Simulation summary

compound, symmetry, system, functional, remark, result
AlNbO4, Imm2, -, GLLB-SC, doubtful, directionally averaged hole effective mass (harmonic mean) 2.089 m_0
Br4 Ge1 Pb1, C2/m, -, DFT (PBE), doubtful, directionally averaged hole effective mass (harmonic mean) 1.417 m_0
Ruddlesden-Popper Ba₃Zr₂S₇, I4/mmm, biaxially strained by -0.8% in the (001) plane, DFT (PBE), -, directionally averaged hole effective mass (harmonic mean) 0.824 m_0; E_strain 1.467 meV atom⁻¹; mean in-plane stress σ_∥ (positive = tensile) -1.107 GPa
Se1 Te5 Zn6, P3m1, -, DFT (PBEsol), -, directionally averaged hole effective mass (harmonic mean) 0.218 m_0